Calculated properties

CdAs2 (cadmium diarsenide) (space group Pna2_1) by TASK => m_e* 0.21 m_0; vs experiment: CdAs2 (I4122): electron mass = 0.2 m_e
tetragonal CHN, at 4 GPa by rev-vdW-DF2 => m_e* 1.10 m_0
AsCu2K4Sb (space group Amm2), -3% uniaxial strain along [100], other dimensions held by DFT (r2SCAN) => m_e* 0.39 m_0
C22H18O2 (space group P-1), at 2 GPa by r2SCAN+D3(BJ) (remark: doubtful) => m_e* 5.14 m_0
HKO3Te (space group P-1) by SCAN => m_e* 1.08 m_0
MnO6PbW (space group P312) by BEEF-vdW => m_e* 1.87 m_0
Br2PdS6 (space group P-1), +1% uniaxial strain along [001], other dimensions held by DFT-LDA => m_e* 1.12 m_0
GeS3Sr2 (space group C2/c), on the lattice of Sr2SnS3 by optB88-vdW => m_e* 0.75 m_0
α-NiMoO4 (space group C2/m), +2.4% biaxial strain in the (100) plane by hybrid DFT (HSE06) (remark: doubtful) => m_e* 1.59 m_0
Li2O6SeSi (space group R3), on the lattice of Li2SiTeO6 by DFT (PBEsol) => m_e* 0.71 m_0
AlBNP (space group C2/m), on the lattice of GaBNP by hybrid DFT (HSE06) => m_e* 0.47 m_0
BaSnF6 (barium hexafluorostannate) (space group Fm-3m), +1.6% biaxial strain in the (111) plane by DFT-LDA => m_e* 0.72 m_0
InSe3Y (space group R3m) by r2SCAN+D3(BJ) => m_e* 0.19 m_0
C34H24Te2 (space group C2/c) by HSE06+D3(BJ) => m_e* 1.30 m_0
ST12 germanium, +0.5% biaxial strain in the (001) plane by r2SCAN+rVV10 => m_e* 0.10 m_0; vs experiment: unstrained Ge (Fd-3m): electron mass = 1.64 m_e (heavy electrons (larger of two masses))
Al7P4Sb3 (space group R3m) by TPSS (remark: doubtful: the gap is so narrow that the bands may be inverted) => m_e* 0.36 m_0
HfZrO4 (space group P-4m2), +2.4% biaxial strain in the (001) plane, other dimensions held by rev-vdW-DF2 => m_e* 0.85 m_0
HfS4Sn (space group P-3m1) by DFT (r2SCAN) => m_e* 0.55 m_0
SbCl5 (antimony(V) chloride) (space group P6_3/mmc) by r2SCAN+D3(BJ) => m_e* 0.45 m_0
SiC (carborundum) (space group P3m1) by MVS => m_e* 0.35 m_0; vs experiment: SiC (6H, P63mc): electron mass = 0.69 m_e
OSY (space group Cm) by DFT (r2SCAN) (remark: doubtful) => m_e* 1.84 m_0
KMnCl3 (potassium manganese trichloride) (space group Pm-3m) by hybrid DFT (HSE06) => m_e* 0.34 m_0
Mg2InSbO6 (space group R3) by PBEsol+D3(BJ) => m_e* 0.30 m_0
InB6As7 (space group R3) by DFT (PBEsol) => m_e* 0.33 m_0